{"formula": "Dy3NiAlS7", "sg": "P6_3", "case": "300 K", "xc": "DFT-r2SCAN", "lattice thermal conductivity along the a axis within a single 100 nm grain [W/(m K)]": 1.0, "lattice thermal conductivity κL of an individual 100 nm crystallite along the b axis [W/(m K)]": 1.0, "lattice thermal conductivity κL of an individual 100 nm crystallite along the c axis [W/(m K)]": 1.7}
{"formula": "Gd11Y5O24", "sg": "C2", "case": "600 K", "xc": "DFT-r2SCAN", "lattice thermal conductivity along the a axis within a single 100 nm grain [W/(m K)]": 3.0, "lattice thermal conductivity κL of an individual 100 nm crystallite along the b axis [W/(m K)]": 3.1, "lattice thermal conductivity κL of an individual 100 nm crystallite along the c axis [W/(m K)]": 3.1}